First-principles data

In₂Ga₂P₃As (Cmm2) by AK13 -> calculated energy band gap 1.61 eV
2H-NbS₂, uniaxially strained by +3% along [112̄0] by rVV10 -> calculated energy band gap 0.00 eV; vs expt.: unstrained NbS2 (2H, P63/mmc): band gap = 0 eV (a metal, no gap)
CdSnGe₂O₆ (R3) by rVV10 (remark: doubtful: it relaxed to a cell whose proportions differ from the given one's by over 8%; without LO-TO splitting) -> maximum zone-center phonon frequency (no LO-TO splitting) 638 cm-1
TiGeSi (C2/c) by HSE06 (remark: doubtful: it includes the strain energy of another functional's geometry) -> enthalpy of formation -0.49 eV/atom
CaMgAl (P6̄2m) by r2SCAN -> calculated energy band gap 0.00 eV
VTiSn2C4 (P3m1) by HSE06 -> volume 14.0 Å³ per atom
Si₇Ge₅P₁₆ (P1) by r2SCAN+D3(BJ)-ATM (remark: doubtful) -> reciprocal of the direction-averaged inverse hole effective mass 1.698 m₀
HfNb2C3 (P-3m1) by SevenNet-l3i5 (machine-learned potential) -> volume 11.8 Å³ per atom
ZrP2 (P6/mmm) by PBEsol -> lowest optical phonon frequency at Γ (imaginary shown as negative) 117.4 cm-1
AlB2N3 (I-4m2), +1% biaxial strain in the (001) plane by HSE06 -> calculated energy band gap 4.57 eV
VIrPb (F4̄3m) by LDA (VWN) -> calculated Eg^dir 0.856 eV
AuCu2Ag (Pmmm) by PBEsol (remark: without LO-TO splitting) -> maximum zone-center phonon frequency (no LO-TO splitting) 209 cm-1